Hg₃As₄O₁₂I₂ [P1̄, #2] by r²SCAN+rVV10 → magnetization M 0.00 μ_B/atom
Y₂TeO₆ [P2₁2₁2₁, #19] by HSE06 → magnetization M 0.00 μ_B/atom
ZrTe₃O₈ [Ia3̄, #206] by r2SCAN → magnetization M 0.00 μ_B/atom
VNiPt [Cmcm, #63] by r2SCAN → magnetization M 0.46 μ_B/atom
Hf₄Zr₈C₈S₅ [Pm, #6] by r2SCAN → magnetization M 0.00 μ_B/atom
HfSe₂I₂ [C2/m, #12] by r²SCAN+rVV10 → magnetization M 0.00 μ_B/atom
Rb₂Au [P4₂/mnm, #136] by r2SCAN → magnetization M 0.22 μ_B/atom
ordered Ba₀.₅Sr₁.₅GaNbO₆ [Ibam, #72] by r2SCAN → magnetization M 0.00 μ_B/atom
Ca₈Sn₂Te₉ [R3̄m, #166] by r²SCANh → magnetization M 0.00 μ_B/atom
Li3Ag15IBr17 [P31m] by r²SCAN+D4 → magnetization M 0.00 μ_B/atom
Th₂Pa₂O₉ [P3̄m1, #164] by r2SCAN → magnetization M 0.00 μ_B/atom
Be₈Ge₈P₁₅N [P1, #1] by r2SCAN → magnetization M 0.00 μ_B/atom
SnV₄O₁₂ [R3̄, #148] by r2SCAN → magnetization M 0.00 μ_B/atom
Pt₃₁GeS₃₂ [Amm2, #38] by r²SCANh → magnetization M 0.00 μ_B/atom
MnV₂Se₃ [P6₃/mcm, #193] by r2SCAN → magnetization M 0.00 μ_B/atom
Tl₂Ca(CN₂)₂ [P3̄m1, #164] by r²SCAN+rVV10 → magnetization M 0.00 μ_B/atom
NaTaW₂MoO₁₂ [C2/c, #15] by HSE06 → magnetization M 0.00 μ_B/atom
BaLa₂Co₅NiSi₆ [I4̄m2, #119] by r2SCAN (remark: the magnetic order is undecided) → magnetization M 0.00 μ_B/atom
CsSrRu3IrAs4 [Pmm2] by r2SCAN → magnetization M 0.00 μ_B/atom
TaMoO₄ [I4₁md, #109] by HSE06 → magnetization M 0.00 μ_B/atom
MgBeAl₄Si₂N₈ [Pm, #6] by r2SCAN → magnetization M 0.00 μ_B/atom
Nd3PtCl3 [I4132] by r²SCAN+rVV10 (remark: 4f moments left out) → magnetization M 0.00 μ_B/atom
NaSrSbO₄ [P2₁/c, #14] by r2SCAN → magnetization M 0.00 μ_B/atom
ordered Na₀.₅Li₀.₅CO₂ [P1̄, #2] by r²SCAN+rVV10 → magnetization M 0.00 μ_B/atom